Relaxed structures from a DFT study of interstitial Cu at the Sb core of the 30° Shockley partial in AlSb (F-43m)

They can include metastable forms and reference structures, such as a clean host or a free molecule. Learned potentials proposed many of the starting structures, and made any amorphous part.

The defect in the dipole's cell (Al288CuSb288, charge -1), relaxed in r2SCAN:
577
Lattice="23.3494 -21.4254 1.0394 22.1577 21.4254 -0.9375 0 0 17.4789" pbc="T T T"
Sb 13.613 10.244 -0.405
Al 16.154 11.127 -0.266
Al 31.3 11.166 -0.325
Sb 18.728 6.679 -0.216
Sb 26.315 6.675 -0.181
Al 21.257 7.562 -0.179
Al 28.829 7.566 -0.238
Sb 21.233 10.238 -0.192
Sb 28.798 10.24 -0.239
Al 23.759 11.128 -0.185
Sb 16.185 13.81 -0.237
Al 18.724 14.696 -0.158
Al 26.289 14.702 -0.174
Al 18.789 4.004 -0.143
Al 26.387 4.001 -0.122
Sb 23.768 13.805 -0.145
Sb 18.793 17.372 -0.065
Sb 26.332 17.378 -0.091
Al 21.332 18.281 -0.038
Sb 14 -0.456 0.128
Al 16.497 0.443 0.075
Al 29.272 -3.117 0.249
Al 14.107 -3.131 0.282
Sb 34.466 -3.91 0.412
Al 34.446 -6.615 0.519
Sb 11.624 -4.069 0.529
Al 11.658 -6.741 0.55
Sb 9.135 -7.601 0.653
Al 6.692 -3.136 0.778
Al 37.027 -3.067 0.908
Sb 6.832 -0.454 0.936
Al 4.353 0.463 1.05
Cu 10.963 -1.189 1.182
Sb 44.89 -0.464 1.162
Al 42.395 0.447 1.23
Sb 4.617 3.136 1.318
Sb 37.193 -0.407 1.366
Al 7.177 4.02 1.384
Sb 7.239 6.699 1.484
Al 37.579 4.079 1.614
Sb 37.622 6.74 1.652
Al 9.794 7.544 1.688
Sb 12.399 3.036 1.814
Sb 35.072 3.259 1.807
Al 32.587 7.625 1.803
Sb 32.57 10.284 1.831
Al 12.345 11.169 1.755
Al 14.935 3.968 1.947
Sb 14.899 6.657 1.863
Sb 30.096 6.681 1.937
Sb 17.427 10.236 1.931
Al 30.16 4.005 2.001
Sb 22.529 6.673 2.013
Al 17.436 7.555 1.954
Al 25.05 7.561 2.004
Sb 25.018 10.234 1.996
Al 19.961 11.125 1.989
Al 27.536 11.124 1.955
Sb 19.98 13.803 2.029
Sb 27.53 13.795 1.997
Al 22.509 14.699 2.048
Sb 32.742 -0.453 2.116
Sb 20.079 3.113 2.06
Sb 27.655 3.109 2.066
Al 22.599 4 2.075
Sb 22.565 17.375 2.14
Al 25.092 18.287 2.116
Sb 25.307 -0.458 2.212
Al 20.255 0.444 2.224
Al 27.816 0.436 2.176
Sb 17.761 -0.456 2.267
Al 12.627 0.393 2.313
Sb 20.4 -18.298 2.394
Al 22.921 -17.393 2.356
Sb 22.993 -14.716 2.438
Al 25.522 -13.823 2.447
Al 22.992 -6.688 2.443
Sb 22.932 -4.015 2.367
Al 17.871 -3.128 2.39
Al 25.452 -3.128 2.374
Al 17.974 -13.805 2.503
Sb 17.979 -11.135 2.528
Sb 25.548 -11.146 2.478
Al 28.081 -10.26 2.525
Al 20.496 -10.248 2.48
Sb 20.473 -7.576 2.459
Sb 28.074 -7.582 2.495
Al 15.425 -6.698 2.538
Sb 15.366 -4.026 2.47
Sb 30.567 -4.011 2.475
Al 33.093 -3.077 2.528
Al 30.608 -6.689 2.576
Al 35.055 0.72 2.615
Sb 33.168 -11.182 2.681
Al 12.939 -10.286 2.66
Sb 12.93 -7.627 2.696
Sb 35.718 -7.557 2.736
Al 10.382 -3.166 2.81
Al 7.883 -6.734 2.861
Sb 7.89 -4.073 2.938
Al 38.267 -6.703 2.977
Sb 38.325 -4.023 3.068
Al 8.091 0.461 3.14
Al 40.888 -3.145 3.168
Sb 3.088 -0.454 3.219
Al 0.593 0.455 3.284
Sb 41.148 -0.476 3.396
Al 38.652 0.397 3.502
Sb 10.45 -0.595 3.613
Sb 8.45 3.11 3.574
Sb 38.802 3.098 3.748
Al 11.044 3.898 3.925
Sb 11.066 6.608 3.906
Al 36.369 7.612 3.857
Al 33.869 4.181 4.003
Sb 33.83 6.82 3.994
Al 13.601 7.542 4.021
Sb 13.61 10.241 3.965
Al 31.31 11.136 4.04
Al 28.833 7.567 4.127
Sb 28.798 10.236 4.127
Al 16.149 11.131 4.104
Sb 16.174 13.816 4.137
Sb 16.264 3.098 4.165
Sb 31.427 3.108 4.173
Al 18.789 3.999 4.225
Al 26.387 3.998 4.244
Sb 18.725 6.674 4.153
Sb 26.32 6.671 4.186
Al 21.255 7.56 4.19
Sb 21.231 10.235 4.176
Al 23.756 11.126 4.184
Sb 23.764 13.802 4.223
Al 18.714 14.697 4.217
Al 26.285 14.699 4.195
Al 31.523 0.411 4.325
Sb 23.877 3.108 4.269
Sb 18.772 17.374 4.317
Sb 26.326 17.376 4.28
Al 21.31 18.281 4.337
Sb 21.544 -0.454 4.407
Sb 29.024 -0.461 4.406
Al 16.496 0.435 4.442
Al 24.045 0.437 4.389
Sb 24.163 -18.291 4.536
Al 26.701 -17.387 4.547
Al 21.661 -3.125 4.542
Sb 14.006 -0.473 4.51
Al 19.145 -17.401 4.595
Sb 26.781 -14.709 4.635
Al 21.733 -13.824 4.631
Sb 24.261 -7.581 4.637
Al 19.212 -6.691 4.647
Sb 19.152 -4.021 4.572
Sb 26.733 -4.023 4.582
Al 29.258 -3.123 4.625
Sb 19.215 -14.721 4.67
Al 29.322 -13.825 4.703
Sb 21.752 -11.147 4.661
Sb 29.359 -11.141 4.724
Al 16.722 -10.254 4.724
Al 24.277 -10.256 4.659
Sb 16.701 -7.585 4.709
Al 26.79 -6.697 4.665
Al 14.12 -3.145 4.669
Sb 14.216 -11.159 4.819
Al 31.901 -10.255 4.841
Sb 31.917 -7.558 4.785
Sb 34.484 -3.908 4.777
Al 11.672 -6.781 4.907
Al 34.452 -6.614 4.885
Sb 11.658 -4.128 4.92
Sb 9.144 -7.628 5.019
Al 6.682 -3.131 5.149
Al 35.114 0.719 5.23
Al 37.066 -3.1 5.256
Sb 6.807 -0.444 5.309
Al 4.33 0.47 5.425
Sb 44.823 -0.46 5.554
Al 42.324 0.447 5.634
Sb 37.426 -0.473 5.714
Sb 4.61 3.14 5.69
Al 7.173 4.016 5.754
Sb 7.237 6.696 5.858
Al 37.606 4.079 5.952
Sb 37.631 6.739 6.02
Sb 35.115 3.235 6.131
Al 9.791 7.543 6.054
Al 12.343 11.17 6.123
Sb 12.391 3.021 6.181
Sb 14.895 6.649 6.231
Al 32.581 7.626 6.208
Sb 32.57 10.281 6.217
Al 14.935 3.959 6.311
Al 30.149 4.007 6.339
Sb 30.089 6.682 6.307
Al 17.433 7.549 6.322
Sb 17.424 10.231 6.297
Al 27.533 11.112 6.323
Sb 20.088 3.113 6.426
Sb 27.646 3.107 6.436
Al 22.606 4 6.444
Sb 22.531 6.672 6.38
Al 25.051 7.557 6.371
Sb 25.014 10.229 6.363
Al 19.959 11.119 6.358
Sb 19.978 13.796 6.395
Sb 27.521 13.781 6.364
Al 22.506 14.694 6.415
Sb 32.96 -0.392 6.47
Sb 22.556 17.369 6.504
Al 25.077 18.284 6.479
Sb 17.807 -0.462 6.607
Sb 25.279 -0.463 6.604
Al 20.291 0.446 6.581
Al 27.776 0.435 6.577
Al 22.905 -17.39 6.73
Sb 22.93 -4.018 6.743
Al 25.448 -3.132 6.748
Al 12.678 0.381 6.695
Sb 20.381 -18.298 6.769
Sb 22.986 -14.713 6.81
Al 25.515 -13.816 6.82
Sb 25.547 -11.138 6.849
Sb 20.474 -7.577 6.835
Al 22.992 -6.691 6.817
Sb 15.402 -4.049 6.832
Sb 30.591 -3.989 6.84
Al 17.896 -3.134 6.756
Al 17.98 -13.804 6.87
Sb 17.982 -11.135 6.901
Al 28.082 -10.252 6.898
Al 20.497 -10.249 6.852
Sb 28.083 -7.571 6.866
Al 15.441 -6.72 6.905
Al 30.619 -6.672 6.943
Al 33.123 -3.042 6.885
Al 12.951 -10.326 7.025
Sb 12.956 -7.68 7.04
Sb 33.166 -11.183 7.051
Sb 35.712 -7.557 7.109
Al 7.875 -6.76 7.219
Al 10.398 -3.306 7.152
Sb 7.872 -4.1 7.302
Al 38.259 -6.699 7.358
Sb 38.305 -4.017 7.465
Al 7.988 0.471 7.548
Al 40.864 -3.135 7.551
Sb 3.058 -0.457 7.575
Al 0.581 0.461 7.639
Sb 10.374 -0.678 7.724
Sb 41.053 -0.457 7.816
Sb 8.458 3.103 7.947
Al 38.549 0.475 7.961
Sb 38.782 3.15 8.137
Al 36.371 7.595 8.232
Al 11.059 3.905 8.297
Al 33.867 4.055 8.347
Sb 11.065 6.612 8.273
Sb 13.611 10.242 8.332
Sb 33.855 6.724 8.355
Al 13.603 7.545 8.387
Al 31.298 11.143 8.41
Sb 16.276 3.106 8.528
Sb 31.391 3.133 8.533
Sb 18.73 6.679 8.52
Al 28.828 7.556 8.501
Sb 21.231 10.236 8.546
Sb 28.794 10.228 8.498
Al 16.152 11.125 8.472
Sb 16.181 13.808 8.502
Al 31.607 0.47 8.614
Sb 23.876 3.107 8.642
Al 18.799 4.005 8.59
Al 26.388 3.998 8.618
Sb 26.313 6.67 8.558
Al 21.259 7.561 8.559
Al 23.756 11.124 8.553
Sb 23.758 13.799 8.593
Al 18.72 14.694 8.582
Al 26.278 14.691 8.561
Sb 26.304 17.366 8.642
Sb 29.099 -0.451 8.744
Sb 18.783 17.37 8.676
Al 21.319 18.279 8.706
Sb 14.112 -0.493 8.814
Sb 21.52 -0.455 8.797
Al 16.57 0.447 8.772
Al 24.021 0.436 8.777
Sb 24.16 -18.287 8.903
Al 26.697 -17.381 8.916
Al 21.659 -3.126 8.918
Al 19.142 -17.393 8.975
Sb 19.211 -14.714 9.046
Sb 26.778 -14.705 9.004
Al 21.73 -13.82 9.005
Sb 21.754 -11.143 9.035
Al 24.278 -10.253 9.032
Sb 24.266 -7.577 9.009
Al 19.208 -6.694 9.022
Al 26.794 -6.69 9.035
Sb 19.151 -4.022 8.952
Sb 26.742 -4.014 8.952
Al 14.147 -3.171 9.018
Al 29.271 -3.118 8.989
Al 29.322 -13.829 9.076
Sb 29.358 -11.144 9.095
Al 16.716 -10.263 9.099
Sb 16.697 -7.593 9.09
Sb 14.208 -11.169 9.206
Al 31.899 -10.256 9.21
Sb 31.913 -7.56 9.156
Al 11.693 -6.871 9.243
Sb 11.717 -4.243 9.228
Sb 34.466 -3.909 9.152
Al 34.446 -6.614 9.258
Sb 9.14 -7.628 9.382
Al 6.655 -3.15 9.507
Al 37.027 -3.066 9.648
Sb 6.7 -0.458 9.678
Al 4.248 0.483 9.791
Sb 44.862 -0.465 9.92
Al 42.374 0.448 9.979
Sb 37.196 -0.406 10.107
Sb 4.607 3.142 10.058
Al 7.183 4.001 10.132
Sb 7.238 6.685 10.23
Al 37.579 4.079 10.362
Sb 37.621 6.741 10.409
Al 9.792 7.542 10.425
Sb 12.44 3.066 10.541
Sb 35.071 3.26 10.55
Al 32.587 7.62 10.544
Al 12.345 11.168 10.493
Sb 14.911 6.676 10.597
Sb 32.571 10.279 10.571
Sb 10.43 -0.677 10.689
Al 14.968 3.996 10.677
Al 30.16 4.003 10.742
Sb 30.095 6.679 10.678
Al 17.447 7.564 10.692
Al 25.049 7.558 10.744
Sb 17.431 10.243 10.67
Sb 25.016 10.231 10.734
Al 19.964 11.128 10.729
Al 27.535 11.118 10.691
Sb 27.527 13.788 10.727
Sb 20.08 3.114 10.798
Sb 27.654 3.108 10.807
Al 22.6 3.999 10.814
Sb 22.529 6.672 10.752
Sb 19.98 13.805 10.769
Al 22.508 14.697 10.788
Sb 32.744 -0.452 10.857
Al 12.821 0.431 10.934
Al 27.816 0.436 10.921
Sb 22.559 17.373 10.88
Al 25.083 18.282 10.854
Sb 17.757 -0.455 11.005
Sb 25.307 -0.458 10.963
Al 20.254 0.445 10.969
Sb 20.392 -18.297 11.137
Al 22.911 -17.388 11.101
Sb 22.934 -4.015 11.115
Al 17.887 -3.127 11.13
Al 25.454 -3.128 11.118
Sb 22.988 -14.713 11.181
Al 17.973 -13.806 11.248
Al 25.516 -13.819 11.193
Sb 25.546 -11.142 11.22
Al 20.496 -10.249 11.225
Sb 20.474 -7.576 11.209
Sb 28.073 -7.579 11.236
Al 22.994 -6.688 11.188
Sb 15.39 -4.04 11.214
Sb 30.566 -4.011 11.216
Sb 17.979 -11.136 11.277
Al 28.079 -10.257 11.268
Al 15.43 -6.712 11.279
Al 30.607 -6.688 11.316
Al 10.407 -3.284 11.333
Al 33.093 -3.077 11.268
Sb 33.166 -11.183 11.419
Al 12.944 -10.304 11.41
Sb 12.938 -7.65 11.44
Al 35.057 0.72 11.357
Sb 35.717 -7.558 11.475
Al 7.881 -6.75 11.583
Sb 7.89 -4.088 11.644
Al 38.266 -6.703 11.717
Al 8.169 0.44 11.749
Sb 38.324 -4.024 11.809
Al 40.887 -3.146 11.912
Sb 3.061 -0.46 11.975
Al 0.574 0.458 12.038
Sb 41.144 -0.477 12.149
Al 38.65 0.395 12.25
Sb 8.507 3.074 12.299
Sb 38.801 3.096 12.494
Sb 11.075 6.617 12.64
Al 36.364 7.627 12.61
Al 11.086 3.912 12.662
Al 33.869 4.185 12.745
Sb 33.829 6.824 12.738
Sb 13.614 10.247 12.704
Al 13.611 7.551 12.759
Al 16.154 11.135 12.844
Al 31.311 11.144 12.777
Sb 16.263 3.112 12.904
Sb 31.428 3.11 12.914
Sb 18.728 6.677 12.892
Sb 26.319 6.673 12.926
Al 21.257 7.561 12.93
Al 28.833 7.57 12.867
Sb 21.234 10.237 12.915
Sb 28.799 10.241 12.866
Al 23.76 11.128 12.923
Sb 16.177 13.82 12.877
Al 26.293 14.7 12.93
Sb 23.874 3.109 13.011
Al 18.793 4.001 12.964
Al 26.385 3.998 12.985
Sb 23.771 13.804 12.961
Al 18.718 14.699 12.958
Sb 26.341 17.378 13.006
Sb 29.026 -0.459 13.148
Al 24.033 0.438 13.135
Al 31.525 0.413 13.066
Sb 18.778 17.375 13.059
Al 21.317 18.281 13.082
Sb 13.94 -0.472 13.209
Sb 21.526 -0.452 13.16
Al 16.444 0.446 13.153
Sb 24.161 -18.289 13.275
Al 19.142 -17.401 13.34
Al 26.701 -17.387 13.291
Sb 19.147 -4.015 13.323
Sb 26.734 -4.022 13.325
Al 21.657 -3.123 13.288
Sb 19.214 -14.721 13.415
Sb 26.78 -14.709 13.377
Al 21.732 -13.824 13.376
Al 29.323 -13.828 13.444
Sb 21.753 -11.146 13.405
Al 24.276 -10.255 13.403
Sb 24.263 -7.58 13.38
Al 19.206 -6.687 13.392
Al 26.79 -6.695 13.407
Al 14.106 -3.144 13.38
Al 29.259 -3.122 13.366
Sb 29.36 -11.143 13.463
Al 16.718 -10.248 13.471
Sb 16.693 -7.579 13.462
Sb 31.918 -7.56 13.524
Sb 34.483 -3.91 13.517
Sb 14.207 -11.139 13.587
Al 31.902 -10.257 13.581
Al 11.646 -6.721 13.6
Al 34.452 -6.616 13.625
Sb 11.616 -4.049 13.57
Sb 9.138 -7.617 13.751
Al 6.705 -3.143 13.872
Al 37.065 -3.102 13.998
Sb 6.934 -0.46 13.975
Al 35.113 0.72 13.972
Al 4.424 0.455 14.109
Sb 44.83 -0.462 14.312
Al 42.33 0.446 14.384
Sb 4.637 3.128 14.416
Sb 37.423 -0.476 14.458
Al 7.202 3.992 14.482
Sb 7.249 6.68 14.585
Al 37.605 4.081 14.695
Sb 37.631 6.741 14.764
Al 9.798 7.541 14.794
Sb 12.416 3.066 14.924
Sb 35.115 3.236 14.872
Al 32.582 7.642 14.949
Al 12.345 11.169 14.864
Sb 14.906 6.671 14.972
Sb 30.091 6.691 15.047
Sb 17.432 10.241 15.037
Sb 32.566 10.301 14.96
Al 14.951 3.987 15.056
Al 30.15 4.014 15.079
Sb 22.529 6.671 15.121
Al 17.443 7.561 15.063
Al 25.05 7.558 15.111
Sb 25.016 10.231 15.104
Al 19.966 11.126 15.098
Al 27.535 11.118 15.063
Sb 19.989 13.803 15.135
Sb 27.525 13.788 15.103
Sb 32.961 -0.392 15.21
Sb 20.078 3.114 15.17
Sb 27.647 3.111 15.176
Al 22.599 3.998 15.186
Al 22.518 14.7 15.155
Sb 22.581 17.376 15.242
Al 25.11 18.289 15.217
Sb 25.278 -0.461 15.343
Al 20.235 0.443 15.32
Al 27.775 0.438 15.316
Sb 17.726 -0.449 15.352
Al 12.692 0.43 15.393
Sb 20.385 -18.299 15.51
Al 22.91 -17.393 15.473
Sb 22.928 -4.016 15.485
Al 17.866 -3.12 15.494
Al 25.447 -3.13 15.489
Sb 22.989 -14.715 15.552
Al 17.979 -13.801 15.612
Al 25.517 -13.819 15.563
Sb 17.98 -11.132 15.644
Sb 25.55 -11.14 15.589
Al 28.084 -10.251 15.636
Al 20.496 -10.247 15.594
Sb 20.472 -7.575 15.577
Sb 28.084 -7.571 15.604
Al 15.416 -6.693 15.645
Al 22.99 -6.689 15.558
Sb 15.363 -4.022 15.573
Sb 30.592 -3.99 15.58
Al 33.124 -3.042 15.626
Al 30.62 -6.673 15.683
Sb 33.169 -11.185 15.789
Al 12.927 -10.246 15.772
Sb 12.901 -7.573 15.791
Sb 35.713 -7.557 15.849
Al 10.381 -3.229 15.81
Al 7.877 -6.747 15.958
Sb 7.881 -4.091 16.036
Al 38.26 -6.699 16.098
Sb 38.307 -4.018 16.206
Sb 10.447 -0.643 16.244
Al 8.087 0.467 16.247
Al 40.868 -3.136 16.291
Sb 3.151 -0.452 16.293
Al 0.647 0.453 16.369
Sb 41.053 -0.459 16.56
Al 38.55 0.473 16.702
Sb 8.467 3.106 16.688
Sb 38.785 3.147 16.874
Al 11.057 3.907 17.044
Sb 11.068 6.614 17.015
Al 36.364 7.615 16.964
Al 33.867 4.06 17.086
Sb 33.854 6.731 17.093
Al 13.604 7.546 17.132
Sb 16.264 3.106 17.278
Sb 31.391 3.136 17.271
Al 31.608 0.473 17.352
Sb 23.874 3.108 17.382
Sb 21.503 -0.453 17.522
Sb 29.101 -0.45 17.48
Al 24.009 0.436 17.509
Sb 24.178 -18.293 17.637
Al 26.717 -17.395 17.649
Al 19.145 -17.395 17.714
Sb 26.788 -14.715 17.739
Al 21.733 -13.822 17.744
Sb 24.268 -7.577 17.746
Sb 19.133 -4.015 17.685
Sb 26.744 -4.015 17.69
Al 21.646 -3.124 17.654
Sb 19.214 -14.716 17.784
Al 29.329 -13.833 17.803
Sb 21.757 -11.145 17.772
Sb 29.361 -11.147 17.828
Al 16.71 -10.251 17.836
Al 24.28 -10.253 17.77
Sb 16.683 -7.579 17.822
Al 19.197 -6.687 17.757
Al 26.796 -6.69 17.773
Sb 14.196 -11.142 17.931
Al 31.902 -10.258 17.949
Sb 31.914 -7.561 17.895
